Calculated properties

At the ωB97M-V with measured sublimation enthalpies level, the reaction Rh(hfac)(CO)2(g) + CH3CH(CH3)OH(g) → Rh(s) + 1/2 Hhfac(g) + CH3C(CH3)O(g) + CHF3(g) + 1/4 C2H4(g) + 3 CO(g) (Hhfac: hexafluoroacetylacetone (enol), hfac: hexafluoroacetylacetonate) (remark: this method missed its lab check) shows a reaction enthalpy at 298 K of 0.81 eV.

According to r2SCAN+rVV10, a lone Bi ad-atom on Cu(111) (remark: this method missed its lab check on metal adatoms) has an adsorption energy from the free atom (negative if bound) of -2.990 eV.